First-principles data

RPBE on rescaled rev-vdW-DF2 geometries predicts that subsurface interstitial C under the Ni-terminated δ-Ni2Si(100) surface (axes b < a < c, 1.9 C atoms/nm², most stable site 2.15 to 4.3 Å deep) (remark: the same calculation in rev-vdW-DF2 missed its lab check on pure metals) has an energy relative to the adsorbed state C* of 1.27 eV.